Computed values

As measured, RbI (rock salt, Fm-3m) has a band gap of 6.3 eV (mostly low-temperature values). When CsCl-type RbI (space group Pm-3m) is calculated with B3PW91, the calculated bandgap energy is 4.83 eV.